Simulation summary

Task: estimate the r2SCAN result for MnCo [Pmm2].
Answer: shortest Co–Co bond length 2.34 angstrom, minimum manganese–cobalt bond distance d_min 2.49 angstrom and shortest Mn–Mn bond length 2.50 angstrom

Q: What does r2SCAN give for orthorhombic YbRhIn4 [Pmma]?
A: The minimum rhodium–indium bond distance d_min is 2.60 angstrom and the minimum ytterbium–rhodium bond distance d_min is 3.00 angstrom.

Q: What does r2SCAN+rVV10 give for B2 thulium monoantimonide?
A: The minimum thulium–antimony bond distance d_min is 3.23 angstrom.

Q: What does r2SCAN+rVV10 give for C24H28B2N4Ni [P-1]?
A: The minimum hydrogen–carbon bond distance d_min is 1.08 angstrom, the minimum nitrogen–carbon bond distance d_min is 1.34 angstrom, the minimum boron–carbon bond distance d_min is 1.62 angstrom and the minimum nitrogen–nickel bond distance d_min is 1.88 angstrom.

Q: What does r2SCAN give for Sr2Au3 [R-3m]?
A: The shortest Au–Au bond length is 2.74 angstrom and the minimum strontium–gold bond distance d_min is 3.23 angstrom.

Task: estimate the r2SCAN+rVV10 result for orthorhombic ZnTe5 [Cmmm].
Answer: minimum zinc–tellurium bond distance d_min 2.83 angstrom and shortest Te–Te bond length 3.01 angstrom

Q: What does r2SCAN+rVV10 give for monoclinic MnFe2Te3 [P21/m]?
A: The shortest Fe–Fe bond length is 2.52 angstrom, the minimum iron–tellurium bond distance d_min is 2.62 angstrom and the minimum manganese–tellurium bond distance d_min is 2.69 angstrom.

Task: estimate the r2SCAN+U result for orthorhombic Sr2AlV11O22 [Amm2].
Answer: minimum aluminum–oxygen bond distance d_min 1.75 angstrom, minimum vanadium–oxygen bond distance d_min 1.83 angstrom and minimum strontium–oxygen bond distance d_min 2.74 angstrom

Q: What does r2SCAN+U give for orthorhombic CrPaO4 [Pbcn]?
A: The minimum chromium–oxygen bond distance d_min is 1.97 angstrom and the minimum protactinium–oxygen bond distance d_min is 2.13 angstrom.

Task: estimate the r2SCAN+rVV10 result for monoclinic KSbS2 [P2/c].
Answer: minimum antimony–sulfur bond distance d_min 2.43 angstrom and minimum potassium–sulfur bond distance d_min 3.14 angstrom

Q: What does r2SCAN+rVV10 give for trigonal Rb3Ag2CdCl9 [P-3m1]?
A: The minimum silver–chlorine bond distance d_min is 2.52 angstrom, the minimum cadmium–chlorine bond distance d_min is 2.57 angstrom and the minimum rubidium–chlorine bond distance d_min is 3.59 angstrom.

Task: estimate the r2SCAN+rVV10 result for trigonal AgAs2Br [P3m1].
Answer: minimum silver–arsenic bond distance d_min 2.49 angstrom, shortest As–As bond length 2.52 angstrom and minimum silver–bromine bond distance d_min 2.71 angstrom

Task: estimate the r2SCAN result for orthorhombic Ba2NiCoN2 [Pmmm].
Answer: minimum nickel–nitrogen bond distance d_min 1.80 angstrom, minimum cobalt–nitrogen bond distance d_min 1.82 angstrom and minimum barium–nitrogen bond distance d_min 2.80 angstrom

Q: What does r2SCAN+rVV10 give for monoclinic CsSbP2S7 [C2]?
A: The minimum phosphorus–sulfur bond distance d_min is 2.02 angstrom, the minimum antimony–sulfur bond distance d_min is 2.73 angstrom and the minimum cesium–sulfur bond distance d_min is 3.57 angstrom.

Q: What does r2SCAN+rVV10 give for trigonal La3BiS2 [P-3m1]?
A: The minimum lanthanum–sulfur bond distance d_min is 2.98 angstrom and the minimum lanthanum–bismuth bond distance d_min is 3.23 angstrom.

Task: estimate the r2SCAN result for monoclinic RhPtSb4 [P21/c].
Answer: minimum rhodium–antimony bond distance d_min 2.64 angstrom and minimum platinum–antimony bond distance d_min 2.70 angstrom